## Cr₁₅N₆₄Sn₂Zn₄₇ (space group Cm)
r2SCAN results
density: 5.66 g/cm³
energy above competing phases: 17 meV/atom
cohesive energy: 3.64 eV/atom

## BiNa₆S₂ (space group P3̄m1)
r²SCAN+rVV10 results
density: 2.92 g/cm³
energy above competing phases: 83 meV/atom
cohesive energy: 2.64 eV/atom
states at Fermi level: 0.20 per eV per atom

## FeGe₂O₇Pr (space group P2₁/c)
r²SCAN+U results
density: 5.37 g/cm³
energy above competing phases: -3 meV/atom

## AgCu₄I₅ (space group I4̄)
r2SCAN results
density: 5.75 g/cm³
energy above competing phases: 23 meV/atom
cohesive energy: 2.68 eV/atom